DFT results

PBEsol predicts that HfTi2Ge2 (P4/mbm) has a frequency of the lowest Γ-point optical mode (negative values denote imaginary frequencies) of 82.84 cm-1.

PBEsol gives Sc2Fe3Al (P6_3/mmc) a frequency of the lowest Γ-point optical mode (negative values denote imaginary frequencies) of 111.3 cm-1.

PBEsol gives LaFeAl4 (Pmma) a frequency of the lowest Γ-point optical mode (negative values denote imaginary frequencies) of 95.59 cm-1.

PET-MAD-S 1.6 (machine-learned potential) predicts that Au5AgZn4 (P4/mmm) has a frequency of the lowest Γ-point optical mode (negative values denote imaginary frequencies) of 30.94 cm-1.

PBEsol predicts that Nb2WTiC4 (R3m) has a frequency of the lowest Γ-point optical mode (negative values denote imaginary frequencies) of 89.74 cm-1.

SevenNet-l3i5 (machine-learned potential) gives CrTiCN (P4mm) a frequency of the lowest Γ-point optical mode (negative values denote imaginary frequencies) of 105.8 cm-1.

r2SCAN gives Ti2Co7 (Fmmm) (remark: doubtful) a frequency of the lowest Γ-point optical mode (negative values denote imaginary frequencies) of 95.10 cm-1.

PET-OMat-S (machine-learned potential) predicts that Hf2ZrN2 (R3m) has a frequency of the lowest Γ-point optical mode (negative values denote imaginary frequencies) of 75.62 cm-1.

PBEsol gives Lu2Zr2O7 (C2/m) a frequency of the lowest Γ-point optical mode (negative values denote imaginary frequencies) of 59.81 cm-1.

PBEsol gives Pd2NiSn4 (R-3m) a frequency of the lowest Γ-point optical mode (negative values denote imaginary frequencies) of 67.37 cm-1.

SevenNet-0 (machine-learned potential) gives La2RuAlO6 (R-3) a frequency of the lowest Γ-point optical mode (negative values denote imaginary frequencies) of 81.68 cm-1.

SevenNet-l3i5 (machine-learned potential) gives BaMnP2Se8 (P-3) a frequency of the lowest Γ-point optical mode (negative values denote imaginary frequencies) of 22.49 cm-1.

PET-OMat-S (machine-learned potential) predicts that La3In2Ga2 (C2/m) has a frequency of the lowest Γ-point optical mode (negative values denote imaginary frequencies) of 54.69 cm-1.

PBEsol gives MgSc5Ni4 (P4/mmm) a frequency of the lowest Γ-point optical mode (negative values denote imaginary frequencies) of 59.21 cm-1.

r2SCAN gives LaBiO3 (P2_1/c) a frequency of the lowest Γ-point optical mode (negative values denote imaginary frequencies) of 47.98 cm-1.

PBEsol gives IrPt8 (I4/mmm) a frequency of the lowest Γ-point optical mode (negative values denote imaginary frequencies) of 102.4 cm-1.

MACE-MPA-0 (machine-learned potential) gives NiAgCu5 (R3m) a frequency of the lowest Γ-point optical mode (negative values denote imaginary frequencies) of 43.98 cm-1.

MACE-MPA-0 (machine-learned potential) gives HfZrN2O (I4mm) a frequency of the lowest Γ-point optical mode (negative values denote imaginary frequencies) of 130.1 cm-1.

PBEsol predicts that Ir4InSe8 (F-43m) has a frequency of the lowest Γ-point optical mode (negative values denote imaginary frequencies) of 78.57 cm-1.

PBEsol predicts that ordered In0.2Ga0.6Al0.2Sb (Cm) has a frequency of the lowest Γ-point optical mode (negative values denote imaginary frequencies) of 38.90 cm-1.

EAM (force field) gives ordered W0.5Mo0.5Pt2 (P4/mmm) a frequency of the lowest Γ-point optical mode (negative values denote imaginary frequencies) of 47.56 cm-1.

SevenNet-0 (machine-learned potential) gives LiSb3O4Cl2 (Amm2) a frequency of the lowest Γ-point optical mode (negative values denote imaginary frequencies) of 53.14 cm-1.

SevenNet-l3i5 (machine-learned potential) predicts that Fe3Co3Pt2Ni2 (P4mm) has a frequency of the lowest Γ-point optical mode (negative values denote imaginary frequencies) of 58.73 cm-1.

PBEsol predicts that K2BaCd2Te4 (C2/m) has a frequency of the lowest Γ-point optical mode (negative values denote imaginary frequencies) of 28.57 cm-1.

PBEsol gives VPd2NiGe2 (P2_1/m) a frequency of the lowest Γ-point optical mode (negative values denote imaginary frequencies) of 92.94 cm-1.

SevenNet-l3i5+D3(BJ) (machine-learned potential) gives ZrPt2S6 (C2/m) a frequency of the lowest Γ-point optical mode (negative values denote imaginary frequencies) of 30.86 cm-1.

PBEsol gives Ag3InSn2 (Cmcm) a frequency of the lowest Γ-point optical mode (negative values denote imaginary frequencies) of 32.98 cm-1.

MACE-MPA-0 (machine-learned potential) predicts that Nb8Sn (I4/mmm) has a frequency of the lowest Γ-point optical mode (negative values denote imaginary frequencies) of 81.06 cm-1.

PBEsol predicts that V3Mo2Ru (Cmmm) has a frequency of the lowest Γ-point optical mode (negative values denote imaginary frequencies) of 147.7 cm-1.

PBEsol predicts that BaSrRhGe (R3m) has a frequency of the lowest Γ-point optical mode (negative values denote imaginary frequencies) of 58.10 cm-1.

PBEsol predicts that Ba2Au (Fd-3m) has a frequency of the lowest Γ-point optical mode (negative values denote imaginary frequencies) of 29.85 cm-1.

PBEsol gives CoMnS3 (P2_1/m) a frequency of the lowest Γ-point optical mode (negative values denote imaginary frequencies) of 126.0 cm-1.